Calculated properties

- gas-phase dissociative electron attachment e⁻ + InMe2(OAc) → InMe2⁻ + OAc: CCSD(T)//ωB97X-D3(BJ) (remark: not checked against measurements) thermodynamic threshold (T = 0 K) 3.39 eV
- gas-phase ion-pair formation e⁻ + Bi(NMe2)3 → Bi(NMe2)2⁻ + NMe2⁺ (rearranged) + e⁻: PBE0-D3(BJ)//ωB97X-D3(BJ) (remark: not checked against measurements) thermodynamic threshold (T = 0 K) 6.49 eV
- gas-phase dissociative electron attachment e⁻ + LaCl2(OSiMe3) → LaCl2 + OSiMe3⁻: B2GP-PLYP-D3(BJ)//ωB97X-D3(BJ) (remark: not checked against measurements) thermodynamic threshold (T = 0 K) 2.82 eV
- the gas-phase dissociative electron attachment e⁻ + GaBr3(NCMe) → GaBr2(NCMe) + Br⁻, NCMe: acetonitrile: CCSD(T)//ωB97X-D3(BJ) (remark: not checked against measurements) thermodynamic threshold (T = 0 K) 0.54 eV